First-principles data

- La2AgF8 in C2/m: PBEsol (remark: without LO-TO splitting) ω_max(Γ) 442 1/cm
- NiSiSe in Pca2₁: PBEsol (remark: without LO-TO splitting) ω_max(Γ) 374 1/cm
- Ti₃MoC₄ in I4/mmm: PBEsol (remark: without LO-TO splitting) ω_max(Γ) 660 1/cm
- ZrGeSeTe₃ in Cmc2₁: PET-MAD-S 1.6+D3(BJ) (machine-learned potential) (remark: without LO-TO splitting) ω_max(Γ) 236 1/cm
- Cd4ZnS3Se2 in Cm: PBEsol (remark: without LO-TO splitting) ω_max(Γ) 302 1/cm
- MgHg₂ZnTe₄ in R3m: PET-MAD-S 1.6 (machine-learned potential) (remark: without LO-TO splitting) ω_max(Γ) 269 1/cm
- La₃BiS₂ in P3̄m1: PET-OMAD-S (machine-learned potential) (remark: without LO-TO splitting) ω_max(Γ) 220 1/cm
- Cu₂ZrSSeTe in C2/m: PET-OMAD-S+D3(BJ) (machine-learned potential) (remark: without LO-TO splitting) ω_max(Γ) 337 1/cm
- K2PdS2 in Cmc21: PBEsol (remark: without LO-TO splitting) ω_max(Γ) 327 1/cm
- ZrPd₂Ag in P4/mmm: PBEsol (remark: without LO-TO splitting) ω_max(Γ) 208 1/cm
- PdSbF₆ in Fm3̄m: PET-MAD-S 1.6 (machine-learned potential) (remark: without LO-TO splitting) ω_max(Γ) 543 1/cm
- CaPd₄P₂ in P4₂/mnm: MACE-MPA-0 (machine-learned potential) (remark: without LO-TO splitting) ω_max(Γ) 290 1/cm
- BiIn₃S₆ in P2₁/m: PET-OMat-S+D3(BJ) (machine-learned potential) (remark: without LO-TO splitting) ω_max(Γ) 334 1/cm
- Sc₅Ir₄Pd in P4/mmm: PET-OMAD-S (machine-learned potential) (remark: without LO-TO splitting) ω_max(Γ) 329 1/cm
- SrHN in I4mm: PET-MAD-S 1.6+D3(BJ) (machine-learned potential) (remark: without LO-TO splitting) ω_max(Γ) 3289 1/cm
- AcZnAsO in P4/nmm: PBEsol (remark: without LO-TO splitting) ω_max(Γ) 418 1/cm
- WCu₄Al₃ in P4/mmm: PET-OMat-S (machine-learned potential) (remark: doubtful: it relaxed to a cell whose proportions differ from the given one's by over 8%; without LO-TO splitting) ω_max(Γ) 282 1/cm
- Au₅CuBi₄ in I4: MACE-MPA-0 (machine-learned potential) (remark: without LO-TO splitting) ω_max(Γ) 147 1/cm
- Hg₄ZnSe₄Te in Imm2: Stillinger-Weber (force field) (remark: without LO-TO splitting) ω_max(Γ) 298 1/cm
- Co₂Pt₄CuAl in Cm: PBEsol (remark: without LO-TO splitting) ω_max(Γ) 349 1/cm
- Ti₃N in R3̄c: PET-MAD-S 1.6 (machine-learned potential) (remark: without LO-TO splitting) ω_max(Γ) 555 1/cm
- Nb₈Co in I4/mmm: r2SCAN (remark: without LO-TO splitting) ω_max(Γ) 227 1/cm
- GaAl₄P₂As₃ in R3m: PBEsol (remark: without LO-TO splitting) ω_max(Γ) 438 1/cm
- Ti3VFe4 in P4/mmm: PBEsol (remark: without LO-TO splitting) ω_max(Γ) 379 1/cm